Computed values

1. A15 Zr₃Au: r2SCAN meta-GGA shear modulus 56 GPa, Young's modulus of elasticity 146 GPa
2. Ba₅Te₃I₃ in C2/m: r2SCAN meta-GGA shear modulus 11 GPa, Young's modulus of elasticity 28 GPa
3. Ti₆Ga₂N in P4/mmm: r2SCAN meta-GGA shear modulus 52 GPa, Young's modulus of elasticity 140 GPa
4. SrIr₂GaSi in P4/nmm: r2SCAN meta-GGA shear modulus 62 GPa, Young's modulus of elasticity 163 GPa
5. AsI7 in P-421m: r2SCAN+rVV10 shear modulus 3 GPa, Young's modulus of elasticity 7 GPa
6. NaCl-type HgPo: r2SCAN+rVV10 shear modulus 17 GPa, Young's modulus of elasticity 46 GPa
7. NbVInC in P-3m1: DFT (PBEsol) shear modulus 102 GPa, Young's modulus of elasticity 253 GPa
8. KCu₂Se₂ in I4/mmm: r2SCAN+rVV10 shear modulus 17 GPa, Young's modulus of elasticity 46 GPa